Computed values

According to DFT (PBEsol), Ga2AlTiO6 in R3 has a net moment of 0.10 μB per atom. At the PET-MAD-S 1.6+D3(BJ) (machine-learned potential) level, Rb8Se3S in Pm-3m shows a shear modulus (Hill average) of 6.70 GPa, a Young's modulus (Hill average) of 17.69 GPa, a highest zone-centre vibration of the computed cell of 151.8 cm⁻¹, an energy of mixing from Rb2Se and Rb2S in the Fm-3m structure of 2.170 meV/atom, a Poisson's ratio (Hill average) of 0.321 and a longitudinal speed of sound in a polycrystal of 2.812 km/s.